Calculated properties

When SiC (4H, P63mc) is measured, the electron affinity is 3.6 eV. Within DFT (r2SCAN), the (11-20) face of 33R-silicon carbide [No. 160] (SiC-terminated, with SiC beneath, from the bulk band edges) is found to have an electron affinity (EA) of 3.76 eV.